formula  space group  case  functional  result
orthorhombic BaIBr  Pnma  -  r2SCAN+rVV10  formation enthalpy -2.37 eV atom⁻¹
CaAl2Si2-type BaMg2As2  -  (10-11) face  r2SCAN meta-GGA  ionization potential 3.81 eV
Fe9Ga7O24  P1  -  r2SCAN meta-GGA  cell volume per atom 10.4 Å3/atom
orthorhombic CuFeO(PO4)  Pnma  -  r2SCAN meta-GGA  maximum atomic magnetic moment μ_max 3.81 μ_B; saturation magnetisation μ_0M_s 0.00 T; lowest energy among non-FM spin configurations, referenced to FM -83 meV per magnetic atom